Calculated properties

r2SCAN+rVV10 run on clean m-WO3(001), etch step *W + *OH + HF(g) → *W-F + H2O(g) (HF turning OH into H2O; once the site has reacted with 1 HF), surface unit cell of 1.08 nm² (remark: not checked against measurements) finished: adsorption energy before reaction (negative if bound) = -0.92 eV, net reaction energy including product desorption, relative to the separated reactants = 1.24 eV, reaction energy ΔE = E(separated products) − E(separated reactants), best site found = 0.04 eV, ΔE from separated reactants to adsorbed products, prior to desorption = -0.99 eV
PBEsol at r2SCAN's lattice run on rutile GeO2 (P42/mnm), Al on Ge's site next to interstitial H, charge 0, C1 symmetry finished: d(H–O) at the defect = 1.007 Å, H···O distance from the defect H atom to the nearest acceptor it points toward = 1.878 Å, interatomic distance d_Al–O from the defect Al, averaged over 4 adjacent O atoms = 1.868 Å
ωB97M-V/SMD//B3LYP-D4 run on second transition state of HF2⁻-induced Ta-O bond cleavage, with NH4⁺ present, in the Ta2O5 cluster model TaO(OH)2-OTaO(OH)2 in aqueous solution, 3 further explicit waters, etchant at 1 mol/L, its parts already together, a path on which the metal first binds the new group; at this point: Ta-F forms (remark: the vibrations don't confirm a saddle) finished: WBI of the Ta–O bond to the leaving group = 0.84
a mean-field microkinetic model on optB88-vdW//rev-vdW-DF2 (worse than guessing on published processes) run on thermal ALD of Ir on Ir(211) from Ir(EtCp)(cod), then O3, doses: 10 Pa for 2 s then 100 Pa for 10 s, with 5 s purges, cod: 1,5-cyclooctadiene (remark: this model missed its lab check; every site acts as a step edge in the model; the precursor already loosens a ligand as it lands; the model has no sink for the precursor's carbon, so any that stays limits growth; no sign that the precursor is stable; crowding rests on a rough rule; saturation is unsure, as dense layers rebuild the surface; near this end, the outcome rests on a by-product's vapour pressure, which is very unsure; near this end, etching may be this functional's error) finished: upper edge of the ALD window within the scanned range of 50 to 400 °C = 375 °C
B2GP-PLYP-D3(BJ)//ωB97X-D3(BJ) run on the gas-phase dissociation Co(EtCp)(OH) → Co(OH) + EtCp (remark: not checked against measurements) finished: bond dissociation energy at 0 K = 3.66 eV
HSE06 run on 4H-SiC (No. 186), silicon–magnesium defect pair (SiC–MgSi), 4H polytype, charge +3, spin 1/2, on the quasi-cubic site of C and the quasi-cubic site of Si, about Cs symmetry, nucleus: Si with 4 C at 1.88 to 1.93 Å, 2.93 Å from the atom with the most spin finished: spin density integrated over the atom's Voronoi cell = 0.015 electrons, local s-channel spin population (PAW-sphere projection) = 0.002 electrons, atomic p spin population ρ_p (PAW sphere) = 0.004 electrons, d-projected spin magnetization within the atom's PAW sphere = 0.003 electrons
LAK on r2SCAN geometries run on amorphous-phase Ga2O3, O atom (bonded to 3 Ga; 3.46 Å from the defect) (the higher in coupling of 2 such) at interstitial H (charge +1; as a hydroxyl; nearest metals Ga at 2.3 Å, Ga at 2.3 Å, Ga at 2.5 Å, Ga at 2.5 Å and Ga at 3.1 Å) (remark: such values missed their lab check; a learned potential made the glass) finished: ¹⁷O quadrupole coupling constant (C_Q) = 6.33 MHz
LAK on r2SCAN geometries run on O-substituted BP (F-43m, P-site dopant fraction 3.12%, dopant concentration 1.3×10²¹ cm⁻³), regular array of uncharged dopant atoms, r2SCAN-optimized cell of the undoped host, site point group 3m, spin-orbit effects omitted (remark: not checked against measurements; one dopant per cell can't show mixed charge states) finished: no. of free carriers per dopant (host conduction or valence band) = 0.00
HSE06 run on PbZrO3 (Pbam), interstitial N, with the pure elements as reservoirs (remark: a lower state may be missing; the guest may have taken a host atom's site; not checked against measurements) finished: formation energy at the VBM for charge state -3 = 10.25 eV
PBEsol on r2SCAN+rVV10 geometries run on shorted capacitor of polar (Pca21) Hf0.5Zr0.5O2 (001) on Ti-ended TiN(111) and under Ta(110), 8 cation planes thick, ordered alloy, rock-salt TiN and bcc Ta strained to fit the film, abrupt single-domain model, polarization counted from cubic fluorite (remark: not checked against measurements) finished: difference in electron barrier height averaged over both contacts (upward minus downward polarisation) = 0.55 eV, energy asymmetry between the polar states, E(P_up) − E(P_down) = -0.16 J m-2
ωB97M-V/SMD//B3LYP-D4 run on Si-N bond breaking by H2O (aqueous, Si3N4 cluster model SiF3-N(SiH3)2), cluster-continuum, 1 added explicit waters, pure H2O, addition–elimination via an adduct (remark: this method missed its lab check; ωB97M-V's Si-N barriers are far below those from measured etch rates) finished: Gibbs free energy barrier at 25 °C (largest rise from the reactants or any preceding minimum) = 62.0 kJ/mol, log10 k (Eyring, per bond, k in s⁻¹, 25 °C, pure water) = 1.9
PBEsol run on diffusion of the pair of substitutional Mg and a vacancy on Si sites along the (110) twin boundary in MnP-type NiSi (remark: not checked against measurements) finished: migration energy barrier in the [001] direction = 1.97 eV, migration energy barrier in the [1-10] direction = 1.97 eV, lowest activation energy for migration along the boundary minus that in the bulk = 0.57 eV, migration barrier in the easiest direction minus the bulk's, plus the segregation energy = -0.67 eV
r2SCAN+rVV10 run on rs-AlN doped with 4.17 cation% Zn and 4.17 anion% O, unstressed, disorder represented by a single Al46Zn2N46O2 quasirandom cell (remark: this method missed its lab check) finished: relative energy (wurtzite phase = 0) = 316.1 meV per formula unit
HSE06 on r2SCAN geometries run on amorphous indium gallium oxide with an atomic In:Ga ratio of 2:1, O atom (bonded to 2 In and 2 Ga; 2.57 Å from the defect) at an O vacancy holding one H (charge -1; as H on metal; the missing O was bonded to 2 In and 1 Ga; nearest metals Ga at 1.5 Å, In at 2.0 Å, In at 2.6 Å, In at 3.2 Å and Ga at 3.2 Å) (remark: such values missed their lab check; a learned potential made the glass; it may ionize in a larger cell; metals trap two of the electrons, and in HSE06 such forms are almost never as stable as charge +1) finished: ¹⁷O quadrupole coupling constant (C_Q) = 2.17 MHz
LAK on r2SCAN geometries run on amorphous oxide with a metal composition of In:Ga:Zn = 1:1:4, Zn atom (neighbours O at 2.00, 2.02 and 2.03 Å; H at 1.64 Å; nearest metal Zn at 2.86 Å; 1.64 Å from the defect) at interstitial H (charge -1; as H on metal; nearest metals Zn at 1.6 Å, Zn at 1.8 Å, Zn at 2.7 Å, Zn at 3.0 Å and Ga at 3.1 Å) (remark: such values missed their lab check; a learned potential made the glass; usually not the lowest form at this charge) finished: zinc-67 quadrupolar coupling C_Q = -18.8 MHz, quadrupolar asymmetry parameter η_Q = 0.33
HSE06 run on GaN, indium–calcium defect pair (InGa–CaGa), charge +1, spin 1, about Cs symmetry, nucleus: Ga with 4 N at 1.91 to 1.99 Å, 1.99 Å from the atom with the most spin, mean of 2 alike (remark: the isotropic part lacks core polarization) finished: ⁶⁹Ga principal hyperfine coupling constant (smallest in magnitude) = -39.6 MHz, ⁶⁹Ga principal hyperfine coupling constant (second largest in magnitude) = -41.6 MHz, ⁶⁹Ga principal hyperfine coupling constant (largest in magnitude) = -43.3 MHz